Simulation summary

At the GGA-PBE level, a sheet of WSe2 shows an ionization energy of 5.00 eV.